TiRuPt intermetallic [P6_3/mmc] by WC+SOC → computed band gap 0.0 eV